Calculated properties

At the r2SCAN+rVV10 shifted to the HSE06 gap level, ErIBr2 (C2/m, #12) (remark: 4f levels left out) shows an E_onset (direct absorption, α = 1/μm) of 4.62 eV, a calculated excess of the optical onset over the energy gap of 0.38 eV, an E_onset (direct absorption, α = 10/μm) of 4.75 eV, a direct absorption coefficient at 589 nm of 0.00 per μm and a photovoltaic efficiency limit of a 0.5 μm film from direct optical transitions of 0.0 %. At the r2SCAN+rVV10 shifted to the HSE06 gap level, actinium trichloride (P6_3/m, #176) shows an E_onset (direct absorption, α = 1/μm) of 6.92 eV, a calculated excess of the optical onset over the energy gap of 0.55 eV, an E_onset (direct absorption, α = 10/μm) of 7.28 eV, a direct absorption coefficient at 589 nm of 0.00 per μm and a photovoltaic efficiency limit of a 0.5 μm film from direct optical transitions of 0.0 %. At the r2SCAN+rVV10 shifted to the HSE06 gap level, C5H12F5N2P (Cc) shows an E_onset (direct absorption, α = 1/μm) of 5.02 eV, a calculated excess of the optical onset over the energy gap of 0.08 eV, an E_onset (direct absorption, α = 10/μm) of 5.04 eV, a direct absorption coefficient at 589 nm of 0.00 per μm and a photovoltaic efficiency limit of a 0.5 μm film from direct optical transitions of 0.0 %. According to r2SCAN shifted to the HSE06 gap, caesium ozonide (P2_1/c, #14) has an E_onset (direct absorption, α = 1/μm) of 3.36 eV, a calculated excess of the optical onset over the energy gap of 0.11 eV, an E_onset (direct absorption, α = 10/μm) of 3.42 eV, a direct absorption coefficient at 589 nm of 0.00 per μm and a photovoltaic efficiency limit of a 0.5 μm film from direct optical transitions of 0.6 %. According to r2SCAN+U shifted to the HSE06 gap, indium manganite (P2_1/m, #11) has an E_onset (direct absorption, α = 1/μm) of 3.30 eV, a calculated excess of the optical onset over the energy gap of 0.55 eV, an E_onset (direct absorption, α = 10/μm) of 3.50 eV, a direct absorption coefficient at 589 nm of 0.00 per μm and a photovoltaic efficiency limit of a 0.5 μm film from direct optical transitions of 1.8 %. According to r2SCAN shifted to the HSE06 gap, Ca2ScSbO6 (P21/m) has an E_onset (direct absorption, α = 1/μm) of 5.10 eV, a calculated excess of the optical onset over the energy gap of 0.39 eV, an E_onset (direct absorption, α = 10/μm) of 5.68 eV, a direct absorption coefficient at 589 nm of 0.00 per μm and a photovoltaic efficiency limit of a 0.5 μm film from direct optical transitions of 0.0 %. At the r2SCAN+U+rVV10 shifted to the HSE06 gap level, RaFeBr4 (I4_122, #98) shows an E_onset (direct absorption, α = 1/μm) of 3.89 eV, a calculated excess of the optical onset over the energy gap of 0.36 eV, an E_onset (direct absorption, α = 10/μm) of 4.83 eV, a direct absorption coefficient at 589 nm of 0.00 per μm and a photovoltaic efficiency limit of a 0.5 μm film from direct optical transitions of 0.2 %. According to r2SCAN+rVV10 shifted to the HSE06 gap, CaYbBr4 (Cmmm) has an E_onset (direct absorption, α = 1/μm) of 3.40 eV, a calculated excess of the optical onset over the energy gap of 0.06 eV, an E_onset (direct absorption, α = 10/μm) of 3.94 eV, a direct absorption coefficient at 589 nm of 0.00 per μm and a photovoltaic efficiency limit of a 0.5 μm film from direct optical transitions of 1.6 %. At the r2SCAN+U shifted to the HSE06 gap level, MnHfSnO6 (P4_2nm, #102) shows an E_onset (direct absorption, α = 1/μm) of 3.44 eV, a calculated excess of the optical onset over the energy gap of 0.68 eV, an E_onset (direct absorption, α = 10/μm) of 3.83 eV, a direct absorption coefficient at 589 nm of 0.00 per μm and a photovoltaic efficiency limit of a 0.5 μm film from direct optical transitions of 1.5 %. At the r2SCAN+rVV10 shifted to the HSE06 gap level, CsHf2Br9 (P2/c, #13) shows an E_onset (direct absorption, α = 1/μm) of 4.30 eV, a calculated excess of the optical onset over the energy gap of 0.18 eV, an E_onset (direct absorption, α = 10/μm) of 4.46 eV, a direct absorption coefficient at 589 nm of 0.00 per μm and a photovoltaic efficiency limit of a 0.5 μm film from direct optical transitions of 0.0 %. At the r2SCAN+rVV10 shifted to the HSE06 gap level, K2HgReCl8 (P2/m) shows an E_onset (direct absorption, α = 1/μm) of 3.21 eV, a calculated excess of the optical onset over the energy gap of 0.41 eV, an E_onset (direct absorption, α = 10/μm) of 4.43 eV, a direct absorption coefficient at 589 nm of 0.00 per μm and a photovoltaic efficiency limit of a 0.5 μm film from direct optical transitions of 2.9 %. At the r2SCAN+rVV10 shifted to the HSE06 gap level, FrNiPS4 (I4/mcm, #140) shows an E_onset (direct absorption, α = 1/μm) of 3.35 eV, a calculated excess of the optical onset over the energy gap of 0.35 eV, an E_onset (direct absorption, α = 10/μm) of 3.49 eV, a direct absorption coefficient at 589 nm of 0.00 per μm and a photovoltaic efficiency limit of a 0.5 μm film from direct optical transitions of 1.9 %. According to r2SCAN+rVV10 shifted to the HSE06 gap, K2CdHBr5 (Cmc21) has an E_onset (direct absorption, α = 1/μm) of 4.28 eV, a calculated excess of the optical onset over the energy gap of 0.32 eV, an E_onset (direct absorption, α = 10/μm) of 4.99 eV, a direct absorption coefficient at 589 nm of 0.00 per μm and a photovoltaic efficiency limit of a 0.5 μm film from direct optical transitions of 0.0 %. At the r2SCAN+rVV10 shifted to the HSE06 gap level, C22H28N2O4 (P-1, #2) shows an E_onset (direct absorption, α = 1/μm) of 3.60 eV, a calculated excess of the optical onset over the energy gap of 0.06 eV, an E_onset (direct absorption, α = 10/μm) of 3.64 eV, a direct absorption coefficient at 589 nm of 0.00 per μm and a photovoltaic efficiency limit of a 0.5 μm film from direct optical transitions of 0.9 %. According to r2SCAN+rVV10 shifted to the HSE06 gap, Cs3KSb2O5 (Cm) has an E_onset (direct absorption, α = 1/μm) of 3.55 eV, a calculated excess of the optical onset over the energy gap of 0.05 eV, an E_onset (direct absorption, α = 10/μm) of 3.97 eV, a direct absorption coefficient at 589 nm of 0.00 per μm and a photovoltaic efficiency limit of a 0.5 μm film from direct optical transitions of 1.0 %. According to r2SCAN shifted to the HSE06 gap, NaAgMgF4 (Imma, #74) has an E_onset (direct absorption, α = 1/μm) of 4.77 eV, a calculated excess of the optical onset over the energy gap of 0.60 eV, an E_onset (direct absorption, α = 10/μm) of 7.21 eV, a direct absorption coefficient at 589 nm of 0.00 per μm and a photovoltaic efficiency limit of a 0.5 μm film from direct optical transitions of 0.0 %.